Calculated properties

compound & theory & remark & E$_a$ relative to separately adsorbed reactants [eV] \\
\hline
reaction CH$_2$CHC(CCH)CHC* + O* → CHCHC(CCH)CHC* + OH* on the Ru(10$\bar{1}$5) surface & rev-vdW-DF2 & this method missed its lab check & 1.73 \\